binary-encounter-Bethe (BEB) theory on Hartree-Fock orbitals with an ωB97M-V threshold run on gaseous SiMe2Cl, name: chlorodimethylsilicon (remark: not checked against measurements) finished: σ_ion (total, electron impact, 50 eV) = 11.8 Å², σ_ion (total, electron impact, 70 eV) = 12.2 Å², σ_ion (total, electron impact, 100 eV) = 11.7 Å², σ_ion (total, electron impact, 200 eV) = 8.97 Å², σ_ion (total, electron impact, 500 eV) = 5.12 Å², σ_ion (total, electron impact, 1000 eV) = 3.07 Å²
DFT-r2SCAN run on amorphous indium-gallium oxide (1:1 In:Ga), O atom (bonded to 4 In; 3.04 Å from the defect) at an O vacancy (charge +2; the missing O was bonded to 3 In; nearest metals In at 1.9 Å, In at 2.3 Å, In at 2.4 Å, In at 3.1 Å and Ga at 3.2 Å) (remark: such values missed their lab check; a learned potential made the glass) finished: ¹⁷O QCC (C_Q) = 1.53 MHz, quadrupolar asymmetry = 0.68
r2SCAN+rVV10 run on layered hexagonal (held flat) AlN with Mg on 8.33% of the cation sites and Ti on 8.33% of the cation sites, stress-free, one quasi-random Al40Mg4Ti4N48 cell finished: effective number of nearest neighbors of N = 4.7, mean N bond length = 1.960 Å
transition-state theory on r2SCAN+rVV10 with PBEsol's prefactor run on a single Co adatom on one layer of pseudomorphic Ag on Pt(111) (remark: not checked against measurements; the slab's magnetism may be an artefact; the added element's arrangement is assumed; only a scale, as the barrier is under 3 kT) finished: Γ_hop per path in the easiest direction at 25 °C = 2.9e+11 s⁻¹, Γ_hop per path in the easiest direction at 100 °C = 4.4e+11 s⁻¹, Γ_hop per path in the easiest direction at 250 °C = 7e+11 s⁻¹, Γ_hop per path in the easiest direction at 400 °C = 9.1e+11 s⁻¹